Within r2SCAN+rVV10, RuWO6 (space group #2) is found to have a mass per unit volume of 6.87 g cm⁻³, an energy above the convex hull of competing phases of 157 meV/atom, an E_coh per atom of 5.51 eV per atom and a density of states at the Fermi level of 0.18 per eV per atom.
MnNbP2O6 (space group #188) was studied in r2SCAN+U+rVV10, where its mass per unit volume equals 4.34 g cm⁻³ and its energy above the convex hull of competing phases equals 331 meV/atom.